{"compound": "dehydrated amorphous SiO2 with strained, exposed Si sites and 1.4 free OH/nm²", "system": "O atom (bonded to H and C) of intact adsorbed HCOOH, adsorbate coverage of 0.69 per nm²", "method": "HSE06 ΔSCF on r²SCAN+rVV10 geometries", "remark": "its lab check passed, but had no case like this; one small patch, and a learned potential made the glass; the surface is metastable, as it has a lower form; at best metastable, as a reacted form is lower; less sure, as electrons probably drifted into a level that the hole pulls down", "core-level O 1s binding energy (from the vacuum level of the adsorbate-free surface, calibrated to one measured line) [eV]": 542.71, "core-level O 1s binding-energy shift (relative to the substrate's own line) [eV]": 4.55}